First-principles data

| Crystal | Theory | Remark | Result |
|---|---|---|---|
| tetragonal TiAlN2(001) [rock salt (100)] grown on cubic AlP(110) | r²SCAN+rVV10 | this method failed a lab check: work of separation | interfacial work of separation 1.19 J/m2 |
| orthorhombic AuSn4(001) grown on hexagonal V2AlC(0001) | r²SCAN+rVV10 | - | interfacial work of separation 3.15 J/m2; shortest distance across the interface 2.69 Å; work function difference (AuSn4 minus V2AlC) -0.614 eV |
| fcc Al(111) grown on tetragonal CuBSe2(110) | r²SCAN+rVV10 | this method failed a lab check: work of separation | interfacial work of separation 0.685 J/m2 |
| sulvanite-type Cu3VSe4(110) grown on tetragonal BaTiO3(110), fit 2 | r²SCAN+rVV10 | - | interfacial work of separation 0.862 J/m2; shortest distance across the interface 1.90 Å; interface dipole (ID) 0.314 eV |
| P-3m1 Ta2C(0001) on Fm-3m Be2C(111) | r²SCAN+rVV10 | this method failed a lab check: work of separation | interfacial work of separation 4.58 J/m2 |
| body-centered tetragonal In(001) grown on α-MoGe2(001), fit 3 | r²SCAN+rVV10 | - | interfacial work of separation 2.36 J/m2; shortest distance across the interface 2.80 Å; work function difference (In minus MoGe2) -0.0983 eV |
| zinc-blende BeTe(100) grown on hexagonal KSnAs(10-10) | r²SCAN+rVV10 | - | interfacial work of separation 0.715 J/m2; shortest distance across the interface 2.21 Å; interface dipole (ID) 1.99 eV |
| Fm-3m CaO(100) on P63mc ZnO(11-20), fit 2 | r²SCAN+rVV10 | - | interfacial work of separation 1.01 J/m2; shortest distance across the interface 2.03 Å; interface dipole (ID) -2.19 eV |
| interface between Fe(110) and BaWO4(101) | r²SCAN+rVV10 | this method failed a lab check: a work of adhesion's change between two substrates | interfacial work of separation 0.670 J/m2; effective work of adhesion min(W_sep, 2γ_metal) 0.675 J/m2; Young's contact angle 140 degrees |
| cubic CdTe(100) grown on PbFCl-type LaSF(001) | r²SCAN+rVV10 | - | interfacial work of separation 0.360 J/m2; shortest distance across the interface 2.67 Å; interface dipole (ID) 0.227 eV |
| cubic NaBr(100) grown on pyrite-type RuSe2(100) | r²SCAN+rVV10 | - | interfacial work of separation 0.534 J/m2; shortest distance across the interface 2.88 Å; interface dipole (ID) -0.889 eV |
| trigonal Er2O2Se(01-11) grown on tetragonal CsAgO(110) | r²SCAN+rVV10 | - | interfacial work of separation 0.550 J/m2; shortest distance across the interface 2.32 Å; interface dipole (ID) 2.82 eV |